Calculated properties

Calculations on the (11-20) face of ReAcMgO6 [P312, No. 149] (d_slab = 10.5 Å) with TASK yield an ionization potential of 6.33 eV.
With SCAN+rVV10, we obtain for the (11-20) face of Zn2Be2MgS5 [R3m, No. 160] (d_slab = 7.3 Å) an ionization potential of 6.49 eV.
With SG4, we obtain for the (010) face of HfGeN2O [Cc, No. 9] (d_slab = 6.2 Å) (remark: doubtful: the cells may differ in a second way, such as a distortion that only some of them made, so their differences needn't come from the stated change) an ionization potential of 5.46 eV.
Calculations on the (10-10) surface of CsVMo2O8 [P-3m1] (4.9 Å film) with PBEsol+SOC yield an ionization potential of 5.30 eV.
With r²SCAN+D4, we obtain for the (010) face of Ga3InN3As [Cm, No. 8] (d_slab = 3.5 Å) an ionization potential of 5.63 eV.
Calculations on the (11-20) face of Ga2BP3 [P3m1, No. 156] (d_slab = 7.3 Å) with HSE yield an ionization potential of 5.83 eV.
Calculations on the (001) surface of Li2WO4-IV [C2/c] (12.5 Å film) with vdW-DF-C09 yield an ionization potential of 7.14 eV.
With r²SCAN, we obtain for the (100) face of LiNa2PSe4 [I-4, No. 82] (d_slab = 3.6 Å) an ionization potential of 5.72 eV.
Calculations on an ultrathin sheet of NiCl2 (nickel dichloride) [P63mc, No. 186] (thickness of 2 layers) with TASK yield an ionization potential of 7.39 eV.
Calculations on the (11-20) face of MgS2 [R-3m, No. 166] (d_slab = 3.9 Å) with GGA-PBEsol yield an ionization potential of 5.62 eV.
Calculations on an ultrathin sheet of CaSb2F12 [P-1, No. 2] (thickness of 2 layers) with MS1 yield an ionization potential of 11.14 eV.
Calculations on the (100) face of Pd2Te2SeS [P21, No. 4] (d_slab = 6.1 Å) with GGA-PBEsol yield an ionization potential of 5.03 eV.
With HSE, we obtain for the (101) face of SnCs2Br4I2 [I4/mmm, No. 139] (d_slab = 12.8 Å) an ionization potential of 6.62 eV.
With GGA-PBEsol, we obtain for the (010) face of ZnCa2NAs [P21/m, No. 11] (d_slab = 3.8 Å) an ionization potential of 2.89 eV.
With TASK, we obtain for the (110) face of α-lithium magnesium nitride [F-43m, No. 216] (d_slab = 3.5 Å) an ionization potential of 3.03 eV.
Calculations on the (010) surface of MgHgSe2 [Cm] (6.4 Å film) with GGA-PBEsol yield an ionization potential of 5.67 eV.
Calculations on a (001)-oriented slab of CaTiF6 (calcium hexafluorotitanate) (thickness t ≈ 8 Å) with rev-vdW-DF2 yield an ionization potential of 9.69 eV.
Calculations on the (010) face of SnPb4S2Se3 [Cm, No. 8] (d_slab = 4.2 Å) with GGA-PBEsol yield an ionization potential of 4.69 eV.
With r²SCAN+D3(BJ)+SOC, we obtain for an ultrathin sheet of ScSbSeTe2 [C2/m, No. 12] (1 monolayer) an ionization potential of 5.32 eV.
Calculations on the (010) face of SnGe5 [P21/m, No. 11] (8.2-Å-thick slab passivated with hydrogen) with vdW-DF2 yield an ionization potential of 4.83 eV.
With r²SCAN+rVV10, we obtain for the (110) face of PbNiTh [F-43m, No. 216] (d_slab = 9.3 Å) an ionization potential of 3.59 eV.
Calculations on the (110) surface of LaNb2O6 [C2/m] (7.3 Å film) with r²SCAN yield an ionization potential of 4.08 eV.
Calculations on an ultrathin sheet of TiCu2Te3 [P21/m, No. 11] (thickness of 2 layers) with TASK yield an ionization potential of 4.34 eV.
With OFR2, we obtain for the (100) face of IrTaO4 [C2/m, No. 12] (d_slab = 11.9 Å) an ionization potential of 6.17 eV.
With GGA-PBEsol, we obtain for the (010) face of MnCO3 (manganese(II) carbonate) [P2/c, No. 13] (d_slab = 14.3 Å) (remark: not the ground state) an ionization potential of 5.09 eV.
Calculations on an ultrathin sheet of orthorhombic silicon diphosphide [Pnma, No. 62] (thickness of 2 layers) with HSE06+D3(BJ) yield an ionization potential of 6.05 eV.
Calculations on the (100) face of Ni2CaO5 [Pmmn, No. 59] (d_slab = 7.2 Å) with r²SCAN yield an ionization potential of 5.18 eV.
Calculations on the (110) surface of BaCuAs [I41md] (9.4 Å film) with rev-vdW-DF2 yield an ionization potential of 3.52 eV.
With vdW-DF2, we obtain for the (010) face of InHg2Se [C2/m, No. 12] (d_slab = 10.2 Å) an ionization potential of 4.25 eV.
With GGA-PBEsol, we obtain for the (010) surface of Ba2ThCu2Se5 [C2/m] (4.2 Å film) an ionization potential of 4.43 eV.
Calculations on the (101) face of Al2BaSi2 [I4/mmm, No. 139] (d_slab = 4.0 Å) with r²SCAN yield an ionization potential of 4.66 eV.
Calculations on the (010) face of B3NPAs [Cm, No. 8] (d_slab = 4.4 Å) with GGA-PBEsol yield an ionization potential of 5.28 eV.